DFT results

C10H12N2 (Cc), at 2 GPa by evGW@r²SCAN → calculated band gap 5.24 eV
CdSnBr6 (P-3) by DFT (LDA) → calculated band gap 0.65 eV
molybdenum carbide Mo6C5 (C2/m) by HISS+SOC → calculated band gap 0.00 eV
karrooite (MgTi2O5) (Cmcm), +1.8% shear strain between [010] and [100] by DFT (LDA) → calculated band gap 2.75 eV [experimental value: unstrained MgTi2O5 (Cmcm): band gap = 3.6 eV (298 K)]
magnesium lanthanum iridium germanide MgLaIrGe2 (I-4m2) by BLYP → calculated band gap 0.00 eV
Na2In2S3Te (C2) by M06 → calculated band gap 3.32 eV
GeSi10C5 (P3m1), under 4 GPa pressure by GFN1-xTB (tight binding) → calculated band gap 0.00 eV
intermetallic Ba2Pt3CuSn4 (P-4m2), +1.5% [001] uniaxial strain by DFT-HSE06 → calculated band gap 0.00 eV
LiHg2TlTe4 (Fmm2) by DFT (LDA) (remark: doubtful: the gap is so narrow that the bands may be crossed or inverted) → calculated band gap 0.09 eV
Cr4AgHgSe8 (F-43m), spins parallel by WC → calculated band gap 0.00 eV
Sr3Zn6Al3SiGe2 (C2) by MS0 → calculated band gap 0.00 eV
Ni2BiSbAs2 (P2_1) by MS2 → calculated band gap 0.00 eV